Q: What does DFT (r2SCAN) give for TbN [Fm-3m] (remark: 4f moments left out)?
A: The net magnetic moment μ is 0.00 μB/atom.
In experiments on it, the saturation moment per atom is 3.15 μB (0 K).

Q: What does HSE06+D3 give for Si5H3Cl [P3]?
A: The net magnetic moment μ is 0.00 μB/atom.

Q: What does r²SCAN+rVV10 give for Rb₂CrSe₂ [No. 71]?
A: The net magnetic moment μ is 0.00 μB/atom.

Q: What does DFT (r2SCAN) give for K₂TlClF₄ [No. 123]?
A: The net magnetic moment μ is 0.00 μB/atom.

Q: What does DFT (r2SCAN) give for PtZnGe [No. 129]?
A: The net magnetic moment μ is 0.00 μB/atom.

Task: estimate the r²SCAN+rVV10 result for KLi₂LaCl₆ [No. 149].
Answer: net magnetic moment μ 0.00 μB/atom

Task: estimate the DFT (r2SCAN) result for LiTiAs [Pnma].
Answer: net magnetic moment μ 0.00 μB/atom

Q: What does r²SCAN+rVV10 give for MgRhH₂ [No. 123]?
A: The net magnetic moment μ is 0.00 μB/atom.

Q: What does r²SCAN+rVV10 give for NbWO₃Cl₄ [No. 8] (remark: the magnetic order is undecided)?
A: The net magnetic moment μ is 0.11 μB/atom.

Task: estimate the r²SCAN+rVV10 result for CsGeTaS5 [P-1].
Answer: net magnetic moment μ 0.00 μB/atom

Q: What does DFT (PBEsol) give for KAgSb [No. 194]?
A: The net magnetic moment μ is 0.00 μB/atom.

Task: estimate the r²SCAN+rVV10 result for Cs₃Ca₂I₇ [No. 139].
Answer: net magnetic moment μ 0.00 μB/atom

Task: estimate the r²SCAN+rVV10 result for Cs2GeI3Cl [Cmc21].
Answer: net magnetic moment μ 0.00 μB/atom

Q: What does DFT (r2SCAN) give for RbCa₂Nb₃O₁₀ [No. 123]?
A: The net magnetic moment μ is 0.00 μB/atom.

Task: estimate the DFT (r2SCAN) result for HfTi₂B₄ [No. 115].
Answer: net magnetic moment μ 0.00 μB/atom

Q: What does r²SCAN+rVV10 give for CsICl₂ [No. 62]?
A: The net magnetic moment μ is 0.00 μB/atom.

Q: What does DFT (r2SCAN) give for Tl₄BaV₂O₈ [No. 88]?
A: The net magnetic moment μ is 0.00 μB/atom.

Q: What does hybrid DFT (HSE06) give for Cs₂AcIO₆ [No. 225]?
A: The net magnetic moment μ is 0.00 μB/atom.

Task: estimate the DFT (r2SCAN) result for HgCl₂ [No. 62].
Answer: net magnetic moment μ 0.00 μB/atom

Task: estimate the DFT (PBEsol) result for MgPd₃In₂ [No. 191].
Answer: net magnetic moment μ 0.00 μB/atom

Q: What does DFT (r2SCAN) give for Ag6BiO8 [Fm-3m]?
A: The net magnetic moment μ is 0.00 μB/atom.

Q: What does rev-vdW-DF2 give for AlGe₂Br₄F₃ [No. 187]?
A: The net magnetic moment μ is 0.00 μB/atom.

Task: estimate the DFT (r2SCAN) result for Nd₃Te₄ [No. 139] (remark: 4f moments left out).
Answer: net magnetic moment μ 0.00 μB/atom

Q: What does DFT (r2SCAN) give for LaRh3C [Pm-3m]?
A: The net magnetic moment μ is 0.00 μB/atom.